HSE06 predicts that W2S5O [C2/m] (remark: doubtful: it relaxed to a cell whose proportions differ from the given one's by over 8%) has an energy of mixing from WO3 and WS3 in the P4/nmm structure of 15.38 meV/atom.